Within HSE06, an O vacancy with added N near the interface of amorphous Al2O3 on amorphous In3GaZn2O8 (2.6 Å into the amorphous In3GaZn2O8 from interface 1) (remark: one site in one model; a metastable level; the glass itself may hold the carrier; includes a wider rearrangement of the stack; this method missed its lab check) is found to have a (+2/+1) charge transition level above the VBM of amorphous In3GaZn2O8 of 2.10 eV and a (0/-1) charge transition level above the VBM of amorphous In3GaZn2O8 of 1.49 eV.
extra H atom at an interstitial site near the amorphous HfO2/amorphous In3GaZn2O8 interface (host a-In3GaZn2O8, depth from interface 1: 6.3 Å, bonded neighbors: 1 O at q = +1, 2 In at q = -1) was studied in r2SCAN (remark: one site in one model; a metastable level in HSE06; the glass itself may hold the carrier; its depth differs with its charge; the same calculation in HSE06 missed its lab check), where its (0/-1) charge transition level above the VBM of amorphous In3GaZn2O8 equals 0.64 eV.